Compound, Symmetry, Functional, Result
ThTi6N2, No. 18, r2SCAN meta-GGA, energy relative to competing phases 45 meV/atom; crystal binding energy relative to isolated atoms 5.77 eV atom⁻¹; DOS at E_F 0.62 per eV per atom
ZnPtS2, No. 131, HSE06 hybrid DFT, calculated bandgap 1.75 eV